Simulation summary

Crystal, Symmetry, Case, Theory, Remark, Electron affinity χ [eV]
Cu2InAlS2Se2, C2, "(100)-oriented surface, 13.8 Å slab", DFT-LDA, -, 4.01
In2Ti2O7, C2/m, "(110)-oriented surface, 15.6 Å slab", GGA-PBEsol, -, 4.27
Bi2Sb4Se3Te6, Cm, "sheet, 1 layer thick", HSE06+D3(BJ), doubtful, 4.33
Na2HgF4, C2/m, "(010) surface, 8.5 Å film", GGA-PBEsol, -, 3.88
In3GaSe3S, -, "neutral vacancy on the Se sublattice (site 3 of 3) in a sheet, 32-atom supercell", HISS, doubtful, 4.23
K3Cl2I, P-3m1, "(11-20)-oriented surface, 6.9 Å slab", DFT-LDA, -, 2.09
BaAgVTe3, P2_1/m, "(001)-oriented surface, 9.5 Å slab", MS1, -, 4.77
NaFeO6I, P312, "(11-20)-oriented surface, 5.0 Å slab", HSE, -, 5.14
AgIBr2, C2/m, "(100) surface, 7.4 Å film", PBEsol+D3(BJ), -, 5.12
Al2PSb, I-42d, "(110)-oriented surface, 6.2 Å slab", HSE12, -, 4.83
Sr4PbSe5, I4/m, "(100)-oriented surface, 14.7 Å slab", PBEsol+D3, -, 2.11
KMnSbI6, P312, "(11-20)-oriented surface, 3.8 Å slab", HSE, doubtful: a label or description may not fit the structure that was computed, 4.40
MgPb2S2Se, P3m1, "(11-20)-oriented surface, 10.1 Å slab", DFT-LDA, -, 4.06
TlIn4I5, Immm, "(100)-oriented surface, 4.8 Å slab", r²SCAN, -, 2.40
BiSbTe2Se, -, sheet, PBE0@PBE, -, 4.23
Pb4SSe2Te, P4/mmm, "(110)-oriented surface, 12.3 Å slab", GGA-PBEsol, -, 3.69